| Compound | Symmetry | Method | Remark | CdIn2S2Se2–CdIn2Te2Se2 mixing energy (C2 endmembers as reference) [meV/atom] |
|---|---|---|---|---|
| In2CdTeSSe2 | P1 | HSE06 hybrid DFT | doubtful: it includes the strain energy of another functional's geometry | 3.524 |